Simulation summary

| Crystal | Case | Functional | Remark | Forward energy barrier [eV] | Energy of the transition state relative to the final state [eV] | Energy change of the reaction (products minus reactants) [eV] |
|---|---|---|---|---|---|---|
| a Si dangling bond (backed by two O and one Si) near the interface of SiO2 on Si(110) | 1.4 Å into the amorphous SiO2 from interface 1, total charge 0, reaction: Si-H + H′2 → Si-H′ + HH′ | r2SCAN | one path at one site in one model; the same calculation in HSE06 missed its lab check | 1.93 | 2.37 | -0.44 |